DFT results

* NaYTeS (space group R3m, No. 160): r2SCAN+rVV10 shifted to the HSE06 gap n(0) 2.47, electronic dielectric constant 6.09, real part of the complex refractive index at 589 nm 2.71, long-wavelength birefringence 0.157, double refraction for 589 nm light 0.285, direct absorption onset at α = 1 μm⁻¹ 2.92 eV
* CaCo2O4 (space group I41/a, No. 88): r2SCAN+U shifted to the HSE06 gap n(0) 2.34, electronic dielectric constant 5.50, real part of the complex refractive index at 589 nm 2.51, long-wavelength birefringence 0.385, double refraction for 589 nm light 0.492, Abbe number 9.8
* MgMn3CrO8 (space group C2/m, No. 12): r2SCAN+U shifted to the HSE06 gap n(0) 2.23, electronic dielectric constant 4.98, real part of the complex refractive index at 589 nm 2.35, long-wavelength birefringence 0.210, double refraction for 589 nm light 0.234, direct absorption onset at α = 1 μm⁻¹ 2.42 eV
* Rb2BaP2O7 (space group R32, No. 155): r2SCAN shifted to the HSE06 gap n(0) 1.54, electronic dielectric constant 2.38, real part of the complex refractive index at 589 nm 1.55, long-wavelength birefringence 0.014, double refraction for 589 nm light 0.014, Abbe number 72